Mg2CoO4 in P4122 was studied in r2SCAN+U, with HSE06's ε∞, where its static dielectric constant ε_0 equals 9.